DFT results

compound & symmetry & system & theory & remark & result \\
\hline
ordered Cd$_{0.5}$Hg$_{0.5}$C$_{2}$N$_{2}$S$_{2}$ & P1 & neutral $\mathrm{C_{i}}$ center, 28-atom cell, from the pure elements & LAK & doubtful: it includes the strain energy of another functional's geometry & defect formation energy 2.4 eV \\
RhSi$_{2}$ & Cmce & - & r²SCAN & - & lattice constant a 11.12 Å; lattice constant b 5.579 Å; lattice constant c 5.584 Å \\
Sc$_{5}$Si$_{2}$Sb & Fmmm & $\mathrm{Lu_{Sc}}$ center (4-fold site), 1 in 20 & GGA-PBEsol & - & substitution energy 0.3 eV \\
LaAgCdP2 & P3m1 & neutral P vacancy (next to 3 Ag, 1 Cd and 3 La), 45-atom cell, from the pure elements & SCAN+rVV10 & doubtful: it includes the strain energy of another functional's geometry & defect formation energy 2.9 eV \\
Cs2NiCl5 & I4mm & neutral Cl vacancy (site 2 of 2), 32-atom cell, from the pure elements & WC & doubtful: it includes the strain energy of another functional's geometry & defect formation energy 1.2 eV \\
Pd$_{3}$In & Pm$\bar{3}$m & vanadium-on-indium substitution, 1 in 8 & HSE & - & density of states within about 0.4 eV of the Fermi level 0.448 states/eV per atom \\
CaCo$_{6}$As$_{4}$ & P$\bar{6}$m2 & $\mathrm{Fe_{Co}}$ center (11-fold site), 1 in 18 & r²SCAN+rVV10 & - & density of states within about 0.4 eV of the Fermi level 0.519 states/eV per atom; spin polarisation near the Fermi level -5.32 %; net spin moment of the cell 17.13 μB; largest spin moment on one atom 2.606 μB \\
Sr$_{3}$In$_{4}$Ge$_{2}$ (010) & C2/m & 6.9 Å film & WC & - & density of states within about 0.2 eV of the Fermi level 0.459 states/eV per atom \\
TiSiO$_{4}$ (001) & P$\bar{4}$2$_{1}$m & 5.7 Å film & GGA-PBEsol & - & surface energy 0.8 J/m² \\
ordered Rb$_{0.5}$K$_{0.5}$ScS$_{2}$ & P$\bar{6}$m2 & $\mathrm{Ca_{Sc}}$ center, 1 in 8 & r²SCAN & doubtful: the moment doesn't fit the electron count, so bands are partly filled on this k-mesh & net spin moment of the cell 0.511 μB; largest spin moment on one atom 0.056 μB \\
In$_{3}$GaAl$_{8}$As$_{12}$ & Cm & - & PBEsol+D3(BJ) & doubtful: it includes the strain energy of another functional's geometry & energy of formation -0.3 eV per atom \\
Zr$_{2}$MoB$_{6}$ & P6/mmm & neutral $\mathrm{B_{i}}$ center, 27-atom cell & r²SCAN & - & density of states within about 0.4 eV of the Fermi level 0.319 states/eV per atom \\
Ba8Au2P & C2/m & (100) surface, 13.2 Å film & GGA-PBEsol & - & mean distance to the nearest neighbour 3.123 Å; distance between the film's outermost nuclei 10.71 Å; shortest distance between two atoms 2.976 Å \\
Ag$_{7}$Cu (100) & Cmmm & 19.4 Å film & HSE & - & density of states within about 0.2 eV of the Fermi level 0.235 states/eV per atom \\
ScGa$_{2}$Al$_{3}$N$_{6}$ & P3m1 & neutral $\mathrm{V_{N}}$ center (site 2 of 6), 36-atom cell, from the pure elements & HSE & doubtful: it includes the strain energy of another functional's geometry & defect formation energy 4.3 eV \\
Sc$_{4}$Cu$_{2}$ZnAl & R$\bar{3}$m & neutral $\mathrm{Zn_{Cu}}$ center, 32-atom cell, from the pure elements & GGA-PBEsol & - & defect formation energy -0.3 eV \\